First-principles data

Within r2SCAN+rVV10 shifted to the HSE06 gap, rhombohedral silver plutonium chloride Ag<sub>3</sub>PuCl<sub>6</sub> (space group R-3) is found to have a refractive index perpendicular to the c axis at 589 nm of 1.87 and a c-axis refractive index at 589 nm of 1.90.